rhombohedral SnSb$_2$Te$_4$(0001) on top of ε-GaSe(0001) by r2SCAN+rVV10 → work of separation 0.217 J/m², shortest distance across 3.71 Å, interface dipole 0.0205 eV